First-principles data

r2SCAN meta-GGA gives KGd2CuMo4O16 [C2/c] an energy of formation of -2.5 eV/atom. r2SCAN meta-GGA gives tetragonal AlGa2La5 [I4/mcm] an energy of formation of -0.5 eV/atom. r2SCAN+rVV10 gives monoclinic BiEu4I5 [C2/m] an energy of formation of -1.7 eV/atom. r2SCAN meta-GGA gives orthorhombic Ni5YGe3 [Pnma] an energy of formation of -0.5 eV/atom. r2SCAN meta-GGA gives orthorhombic Sn4CuK3 [Pmmn] an energy of formation of -0.3 eV/atom. r2SCAN meta-GGA predicts that tetragonal Ga6Er [P4/nbm] has an energy of formation of -0.3 eV/atom. r2SCAN meta-GGA predicts that rhombohedral Sr4N2HI [R-3m] has an energy of formation of -1.0 eV/atom. r2SCAN meta-GGA gives tetragonal Pd5NiMn2 [I4/mmm] an energy of formation of -0.3 eV/atom. r2SCAN meta-GGA predicts that hexagonal V3CoS8 [P63mc] has an energy of formation of -0.8 eV/atom. r2SCAN+rVV10 predicts that PbInSe2 [Cm] has an energy of formation of -0.6 eV/atom. r2SCAN meta-GGA gives cubic Ga8Cu3V2 [I-43d] an energy of formation of -0.2 eV/atom. r2SCAN meta-GGA gives tetragonal Pd14CrNb [P4/mmm] an energy of formation of -0.2 eV/atom.